DFT results

At the HSE12 level, rhombohedral La2FeCoO6(11-20) (R-3, #148) (5.4 Å film) shows an ionisation energy of 6.3 eV.

According to BEEF-vdW, 2H delafossite copper(I) aluminate(10-10) (12.3 Å film) has an ionisation energy of 5.1 eV.